1. YAgTe₂ (No. 156): r2SCAN with spin–orbit coupling spin-orbit split-off energy 0.73 eV, VB spin splitting 0.00 meV, valence-band spin-splitting strength αv 0.08 eV Å, spin splitting ΔCB 0.00 meV, k-linear conduction-band spin-splitting coefficient 0.06 eV Å
2. MgZnSe₂ (No. 115): r2SCAN with spin–orbit coupling spin-orbit split-off energy 0.37 eV, VB spin splitting 0.00 meV, spin splitting ΔCB 0.00 meV
3. KRa₂IO₆ (No. 225): r2SCAN with spin–orbit coupling spin-orbit split-off energy 0.018 eV, VB spin splitting 0.00 meV, valence-band spin-splitting strength αv 0.00 eV Å, spin splitting ΔCB 0.00 meV, k-linear conduction-band spin-splitting coefficient 0.00 eV Å
4. Sr₂YSbO₆ (No. 225): r2SCAN with spin–orbit coupling spin-orbit split-off energy 0.018 eV, VB spin splitting 0.00 meV, valence-band spin-splitting strength αv 0.00 eV Å, spin splitting ΔCB 0.00 meV, k-linear conduction-band spin-splitting coefficient 0.00 eV Å
5. Au₃TaSe₄ (No. 215): r2SCAN with spin–orbit coupling spin-orbit split-off energy 0.057 eV, VB spin splitting 0.00 meV, spin splitting ΔCB 0.00 meV
6. Sr3S2I2 (C2/m): r2SCAN with spin–orbit coupling spin-orbit split-off energy 0.28 eV, VB spin splitting 0.00 meV, valence-band spin-splitting strength αv 0.00 eV Å, spin splitting ΔCB 0.00 meV, k-linear conduction-band spin-splitting coefficient 0.00 eV Å
7. Ga₄SnSb₂Te (No. 121): r2SCAN with spin–orbit coupling spin-orbit split-off energy 0.67 eV, VB spin splitting 0.00 meV, spin splitting ΔCB 0.00 meV, k-linear conduction-band spin-splitting coefficient 0.10 eV Å
8. Sr₄P₂O (No. 64): r2SCAN with spin–orbit coupling spin-orbit split-off energy 0.056 eV, VB spin splitting 0.00 meV, valence-band spin-splitting strength αv 0.00 eV Å, spin splitting ΔCB 0.00 meV, k-linear conduction-band spin-splitting coefficient 0.00 eV Å
9. gallium(III) antimonide-I: r2SCAN with spin–orbit coupling spin-orbit split-off energy 0.70 eV, VB spin splitting 0.00 meV, spin splitting ΔCB 0.00 meV
10. CdZnTe₂ (No. 156): r2SCAN with spin–orbit coupling spin-orbit split-off energy 0.82 eV, VB spin splitting 0.00 meV, spin splitting ΔCB 0.00 meV, k-linear conduction-band spin-splitting coefficient 0.10 eV Å
11. HgCd2Se2S (Cmc21): r2SCAN with spin–orbit coupling spin-orbit split-off energy 0.20 eV, VB spin splitting 0.00 meV, valence-band spin-splitting strength αv 0.08 eV Å, spin splitting ΔCB 0.00 meV, k-linear conduction-band spin-splitting coefficient 0.22 eV Å
12. HfTcFeSb (No. 216): r2SCAN with spin–orbit coupling spin-orbit split-off energy 0.007 eV, VB spin splitting 0.00 meV, spin splitting ΔCB 0.00 meV
13. LuSBr (No. 59): r2SCAN with spin–orbit coupling spin-orbit split-off energy 0.23 eV, VB spin splitting 0.00 meV, valence-band spin-splitting strength αv 0.00 eV Å, spin splitting ΔCB 0.00 meV, k-linear conduction-band spin-splitting coefficient 0.00 eV Å
14. ZnInAlSe₄ (No. 82): r2SCAN with spin–orbit coupling spin-orbit split-off energy 0.37 eV, VB spin splitting 0.00 meV, spin splitting ΔCB 0.00 meV, k-linear conduction-band spin-splitting coefficient 0.07 eV Å
15. CuPdScO₄ (No. 74): r2SCAN with spin–orbit coupling spin-orbit split-off energy 0.11 eV, VB spin splitting 0.00 meV, valence-band spin-splitting strength αv 0.00 eV Å, spin splitting ΔCB 0.00 meV, k-linear conduction-band spin-splitting coefficient 0.00 eV Å
16. RaMg2Sb2 (P-3m1): r2SCAN with spin–orbit coupling spin-orbit split-off energy 0.68 eV, VB spin splitting 0.00 meV, valence-band spin-splitting strength αv 0.00 eV Å, spin splitting ΔCB 0.00 meV, k-linear conduction-band spin-splitting coefficient 0.00 eV Å
17. HfSeS (No. 12): r2SCAN with spin–orbit coupling spin-orbit split-off energy 0.39 eV, VB spin splitting 0.00 meV, valence-band spin-splitting strength αv 0.00 eV Å, spin splitting ΔCB 0.00 meV, k-linear conduction-band spin-splitting coefficient 0.00 eV Å
18. AgCuHgI4 (P222): r2SCAN with spin–orbit coupling spin-orbit split-off energy 0.42 eV, VB spin splitting 0.00 meV, valence-band spin-splitting strength αv 0.12 eV Å, spin splitting ΔCB 0.00 meV, k-linear conduction-band spin-splitting coefficient 0.22 eV Å
19. Ga₃AlN₄ (No. 215): r2SCAN with spin–orbit coupling spin-orbit split-off energy 0.016 eV, VB spin splitting 0.00 meV, spin splitting ΔCB 0.00 meV
20. Li₂Ga₂Te₃Se (No. 5): r2SCAN with spin–orbit coupling spin-orbit split-off energy 0.76 eV, VB spin splitting 6 meV, valence-band spin-splitting strength αv 0.19 eV Å, spin splitting ΔCB 31 meV, k-linear conduction-band spin-splitting coefficient 0.52 eV Å
21. Li₂Ba₄Cd₃As₆ (No. 63): r2SCAN with spin–orbit coupling spin-orbit split-off energy 0.12 eV, VB spin splitting 0.00 meV, valence-band spin-splitting strength αv 0.00 eV Å, spin splitting ΔCB 0.00 meV, k-linear conduction-band spin-splitting coefficient 0.00 eV Å
22. scandium sesquitelluride (No. 166): r2SCAN with spin–orbit coupling spin-orbit split-off energy 0.89 eV, VB spin splitting 0.00 meV, valence-band spin-splitting strength αv 0.00 eV Å, spin splitting ΔCB 0.00 meV, k-linear conduction-band spin-splitting coefficient 0.00 eV Å
23. AuGe₁₂Si₁₆P₃ (No. 1): r2SCAN with spin–orbit coupling spin-orbit split-off energy 0.17 eV, VB spin splitting 0.00 meV, valence-band spin-splitting strength αv 0.27 eV Å, spin splitting ΔCB 0.00 meV, k-linear conduction-band spin-splitting coefficient 0.08 eV Å
24. AgZn₂InTe₄ (No. 121): r2SCAN with spin–orbit coupling spin-orbit split-off energy 0.72 eV, VB spin splitting 0.00 meV, spin splitting ΔCB 0.00 meV